crystal & space group & case & method & remark & result \\
\hline
2L GaS in the parallel AbbA BccB structure & - & atomic planes listed from the bottom, A/B/C for anions and a/b/c for cations & LDA & not checked against measurements & E_VBM − E_vac (top side) -6.076 eV; CBM energy referenced to the top-surface vacuum level -4.118 eV \\
gas-phase reaction GeCp2 + H2O → GeCp(OH) + CpH & - & - & ωB97M-V//PBE0-D3(BJ) & not checked against measurements & reaction enthalpy change, ΔH_rxn (298 K) -5.6 kJ/mol; reaction Gibbs free energy at 298 K and 1 bar -9 kJ/mol; reaction Gibbs free energy at 500 K and 1 bar -13 kJ/mol; reaction Gibbs free energy at 700 K and 1 bar -18 kJ/mol \\
IrZrSi & Pnma & r²SCAN geometry, b < a < c setting & r2SCAN + Boltzmann transport with a constant relaxation time & this method missed its lab check on Hall coefficients for a constant mean free path; the mean Hall coefficient's sign depends on the scattering that is assumed & initial slope dρ_H/dB of the ordinary Hall resistivity for B ∥ a at 295 K (negative if electron-like) -0.591 ×10⁻¹⁰ m³/C; initial slope dρ_H/dB of the ordinary Hall resistivity for B ∥ b at 295 K (negative if electron-like) 1.63 ×10⁻¹⁰ m³/C; ordinary Hall resistivity per unit field ρ_H/B at 295 K for weak B along c (negative for electron-like conduction) -1.98 ×10⁻¹⁰ m³/C; ordinary Hall coefficient R_0 in the weak-field limit at 295 K, averaged over directions (negative for electron-like carriers) -0.315 ×10⁻¹⁰ m³/C \\
bixbyite In₂O₃ & - & Rh substituting for In (Rh_In), at the 8a Wyckoff position, CN = 6 (O), d_avg = 2.18 Å, Δμ_i = 0 for all exchanged species, referenced to the pure elements & rev-vdW-DF2 with HSE06 band edges & not checked against measurements & defect formation energy with E_F halfway between the VBM and CBM 1.76 eV; energetically most favorable charge state, Fermi level halfway between VBM and CBM 1 e \\